formula	case	functional	remark	reaction free energy at 25 °C [kJ/mol]
the aqueous reaction HF + Ge(OH)3(NHGe(OH)3) → Ge(OH)3(NH2) + GeF(OH)3	undissociated molecules at 1 mol/L in pure water, no explicit solvent	r2SCAN-D4/SMD//B3LYP-D4	checked against only a few measurements; the continuum hydrates HF too weakly	-48.9
aqueous [SiH<sub>2</sub>(OH)(BH<sub>3</sub>)]⁻ → [BH<sub>4</sub>]⁻ conversion by HF with release of SiH<sub>2</sub>F(OH)	solutes in molecular (undissociated) form, 1 M in pure water, implicit solvation only	DLPNO-CCSD(T)/CBS//B3LYP-D4 plus ωB97M-V/SMD solvation	ωB97M-V favors borates' fluorination far too much, to judge by measurements; the continuum hydrates HF too weakly; continuum solvation is poor at so high a charge	-134.0